| crystal | space group | system | functional | mean outward shift of the defect site's first shell of neighbours [Å] | largest shift of a host atom [Å] |
|---|---|---|---|---|---|
| Al6P5N | P31m | neutral nitrogen-on-phosphorus antisite (site 1 of 2), 36-site supercell | GGA-PBE | -0.332 | 0.343 |
| MgCdZn2O4 | P1 | neutral vacant zinc site (site 1 of 2), 32-site supercell | GGA-PBEsol | 0.175 | 0.283 |